{"formula": "Ba2MgGe2O7", "sg": "P-421m", "xc": "HSE06", "calculated E_g (direct) [eV]": 5.66, "density [g/cm³]": 4.71, "energy relative to competing phases [meV atom⁻¹]": -19}